Simulation summary

According to LDA, TaNb3C2N2 (Cm, #8) (-1% strain applied along the [010] axis) has an atomic volume of 12.3 Å³ per atom.
At the vdW-DF-cx level, Au3Bi3In2Sn (P3m1, #156) shows an atomic volume of 26.8 Å³ per atom.
According to LDA, PdNiGe2 (Pmn21) has a formation energy per atom of -0.41 eV/atom.
According to PET-OMAD-S (machine-learned potential), In3ScAl2N6 (Cm, #8) (remark: without LO-TO splitting) has a maximum zone-center phonon frequency (no LO-TO splitting) of 678 cm^-1.
According to GW (G0W0 from LDA), GaAl2PAs2 (P3m1, #156) (+1% strain applied along the [0001] axis) has a calculated VBM–CBM gap of 1.50 eV.
At the LDA level, ScB2 (scandium diboride) (P6/mmm, #191) (in the YB2 lattice) shows a N(E) within ~0.2 eV of E_F of 0.374 states/eV per atom and a mean carrier speed at the Fermi energy of 5.458 10⁵ m/s.
At the Stillinger-Weber (force field) level, a nanosheet of WMoSe4 (+1.6% uniaxial strain along the shortest lattice vector) (remark: without LO-TO splitting) shows a maximum zone-center phonon frequency (no LO-TO splitting) of 392 cm^-1.
At the LAK level, MnPtNi2 (Cmmm, #65) (remark: not the ground state) shows a N(E) within ~0.2 eV of E_F of 0.491 states/eV per atom, a mean carrier speed at the Fermi energy of 4.562 10⁵ m/s, a spin polarisation near the Fermi level of -41.06 % and a largest local spin magnetic moment μ_spin of 3.790 μB.